Calculated properties

ordered MgS$_{0.5}$Se$_{0.5}$ [R3m, rhombohedral] by GGA-PBE => minimum optical phonon frequency ω$_{min}$ at the Γ point (imaginary modes negative) 44.68 cm^-1, direction-averaged optical dielectric constant 4.349, long-wavelength index of refraction (isotropic average) 2.085, birefringence (n$_{e}$ − n$_{o}$) -0.005
PdFe$_{2}$Co [P$\bar{6}$m2, hexagonal] by PET-OMat-S (machine-learned potential) => minimum optical phonon frequency ω$_{min}$ at the Γ point (imaginary modes negative) 55.89 cm^-1
MgCdPI [P3m1, trigonal], biaxial ε$_{∥}$ = +0.5%, (0001) plane by PBE+D3(BJ) => minimum optical phonon frequency ω$_{min}$ at the Γ point (imaginary modes negative) 33.36 cm^-1
soda niter (sodium nitrate), biaxial ε$_{∥}$ = -1.2%, (0001) plane by GGA-PBEsol => minimum optical phonon frequency ω$_{min}$ at the Γ point (imaginary modes negative) 62.95 cm^-1, direction-averaged optical dielectric constant 2.287, long-wavelength index of refraction (isotropic average) 1.512, birefringence (n$_{e}$ − n$_{o}$) -0.231; vs measured: unstrained NaNO3 (R-3c): size of the birefringence = 0.25 (at 589 nm); unstrained NaNO3 (nitratine, R-3c): refractive index = 1.5 (at 589 nm, mean refractive index)
MgCo$_{6}$Sn$_{6}$ [P6/mmm, hexagonal] by PET-OMat-S (machine-learned potential) => minimum optical phonon frequency ω$_{min}$ at the Γ point (imaginary modes negative) -27.84 cm^-1
IrAuAg$_{2}$ [Pmm2, orthorhombic] by PET-OMat-S (machine-learned potential) => minimum optical phonon frequency ω$_{min}$ at the Γ point (imaginary modes negative) 39.07 cm^-1
YSc$_{3}$P$_{4}$ [R$\bar{3}$m, rhombohedral] by PET-OMAD-S (machine-learned potential) => minimum optical phonon frequency ω$_{min}$ at the Γ point (imaginary modes negative) 111.5 cm^-1
RhAgCu$_{4}$ [Cm, monoclinic] by PET-OMat-S (machine-learned potential) => minimum optical phonon frequency ω$_{min}$ at the Γ point (imaginary modes negative) 114.9 cm^-1
FePt$_{2}$Ni [P3m1, trigonal] by PET-OMat-S (machine-learned potential) => minimum optical phonon frequency ω$_{min}$ at the Γ point (imaginary modes negative) 45.35 cm^-1
Ga2AlAs2Sb [P3m1], +0.5% uniaxial strain along [11-20] by GGA-PBEsol => minimum optical phonon frequency ω$_{min}$ at the Γ point (imaginary modes negative) 45.53 cm^-1
ordered Cd$_{0.5}$Zn$_{0.5}$S [P3m1, trigonal], uniaxial ε_[1$\bar{1}$00] = +1.5%, ε$_{⊥}$ = 0 by GGA-PBE => minimum optical phonon frequency ω$_{min}$ at the Γ point (imaginary modes negative) 53.54 cm^-1
ordered NbAs$_{0.5}$P$_{0.5}$ [Imm2, orthorhombic], uniaxial ε_[100] = +1%, ε$_{⊥}$ = 0 by GGA-PBE => minimum optical phonon frequency ω$_{min}$ at the Γ point (imaginary modes negative) 152.1 cm^-1